Simulation summary

* cubic Sc2O3 (Ia-3), interstitial Au: HSE06 (remark: a lower state may be missing; spin-orbit coupling matters here, and is left out; less sure for a partly filled d or f shell; an unsure finite-size correction; a charge may not be stable; the carriers may be the host's own; the host's gap may be too narrow; this method missed its lab check) E(+5/+4) - E_VBM 0.46 eV, E_CBM - E(+5/+4) 5.26 eV
* Si2ON2 (Cmc21), P on Si's site: HSE06 (remark: the host's gap may be too narrow; this method missed its lab check) E(-1/-3) - E_VBM 5.85 eV, E_CBM - E(-1/-3) 0.75 eV
* HfSiO4 (I4_1/amd), N-Y pair (N_O–Y_Hf), lowest-energy configuration for each charge state: r²SCAN (remark: the pair may not be bound; not checked against measurements) E(0/-1) - E_VBM 1.24 eV, pressure coefficient of the energy separation from the VBM up to the (0/-1) level 2 meV/GPa, pressure coefficient of the energy separation from the (0/-1) level up to the CBM 22 meV/GPa
* Si, As-S pair (As_Si–S_Si), lowest-energy configuration for each charge state: DD-r2SCAN E(+1/0) - E_VBM 0.96 eV, pressure coefficient of the energy separation from the VBM up to the (+1/0) level -8 meV/GPa, pressure coefficient of the energy separation from the (+1/0) level up to the CBM -9 meV/GPa
* monoclinic Ga2O3, Mg-vacancy pair (Mg_Ga–V_Ga), first Ga site 4-coordinate by O, mean 1.84 Å, second Ga site 4-coordinate by O, mean 1.84 Å, spin-only moments 1 μB (charge +1) and 2 μB (charge 0), charge 0 in a higher-lying local minimum: DD-r2SCAN (remark: the same atoms are lower as another defect; one charge is never the lowest (negative U); the pair isn't bound at some charges) E(+1/0) - E_VBM 2.14 eV, E_CBM - E(+1/0) 3.40 eV
* wurtzite AlN (P63mc), vanadium (V, which isn't a vacancy) on Al's site, net spin 2 μB at charge 0 and 3 μB at charge -1: r²SCAN (remark: this method missed its lab check) E(0/-1) - E_VBM 4.19 eV, E_CBM - E(0/-1) 0.72 eV
* extra Co atom in amorphous sp²-bonded BN, averaged over cells with only the lowest-energy site of each counted: DD-PBE0 on r2SCAN geometries (remark: not checked against measurements; the glass is a bond-switching model; the guest binds to a flaw of the glass in some cells; charge or spin leaves the guest in some cells) E(+1/-1) - E_VBM 2.05 eV
* HfZrO4 (Pc), C-W pair (C_O–W_Hf), ordered alloy, lowest-energy configuration for each charge state: HSE06 (remark: its two charges lie on unlike sites or axes; not checked against measurements) E(0/-1) - E_VBM 4.18 eV, pressure coefficient of the energy separation from the VBM up to the (0/-1) level 27 meV/GPa, pressure coefficient of the energy separation from the (0/-1) level up to the CBM -16 meV/GPa